[r²SCAN] Y2NiPt in Amm2: ΔH_f = -0.86 eV/atom
[r²SCANh] MgCd4O5 in I-4: computed electronic band gap = 1.40 eV
[r²SCAN+rVV10] Sn3O4 (tritin tetroxide) in P21/c: computed direct gap E_g^dir = 1.90 eV
[r²SCAN] Na3Cr2H9 in P-3m1: density = 2.07 g/cc, decomposition energy ΔE_d (compound minus competing phases) = 3 meV atom⁻¹, cohesive energy per atom = 2.42 eV/atom
[r²SCAN] Cs2RuH6Te in P-3m1: ΔH_f = -0.14 eV/atom
[r²SCAN] Ti2AlGe2 in Pmmn: density = 5.62 g/cc, decomposition energy ΔE_d (compound minus competing phases) = 47 meV atom⁻¹, cohesive energy per atom = 4.66 eV/atom, Fermi-level density of states = 0.56 per eV per atom
[r²SCAN] NiSiTe in P21/c: net magnetic moment μ = 0.00 μ_B/atom
[r²SCAN] Ba3O(CO4) in C2/m: volume per atom = 15.7 Å³ per atom
[r²SCAN+rVV10] CsLiCdTe2 in I-4m2: ΔH_f = -1.07 eV/atom
[r²SCAN+U] Cs2Fe2O(AsO4)2 in P-3m1: volume per atom = 16.5 Å³ per atom
[HSE] BeSiF6 in R-3: net magnetic moment μ = 0.00 μ_B/atom
[GGA-PBE] Cs2KLaF6 in Fm-3m: volume per atom = 24.1 Å³ per atom